Calculated properties

crystal, symmetry, case, method, remark, result
(010)-oriented AsGa4N2P surface, Cm, 8.8 Å film, MS-B86bl, -, ionization potential 4.81 eV
NiVO4 (nickel vanadium oxide), C2/c, "(110) surface, 13.6 Å film", DFT-r2SCAN, "doubtful: the run may have ended in a false, metastable or unconverged electronic or spin state", calculated band gap 0.00 eV